{"formula": "Si (silicon)", "case": "(100)-oriented surface", "xc": "r2SCAN meta-GGA", "ionization potential [eV]": 5.1, "expt.": "ionisation energy = 5.3 eV (diamond, single crystal, (100) face, clean 2x1 reconstructed surface)"}